[RPBE] CaY2Al6 [I41/amd], compare: mixture: RPBE band gap = 0.00 eV
[RPBE] hcp Al, compare: elements: RPBE band gap = 0.00 eV; vs experimental value: Al (Fm-3m): band gap = 0 eV (a metal, no gap)